Within PBEsol+D3(BJ), LiC (P63/mmc) (remark: doubtful: it includes the strain energy of another functional's geometry) is found to have an energy difference ΔE with respect to the Immm phase of 2058 meV/atom.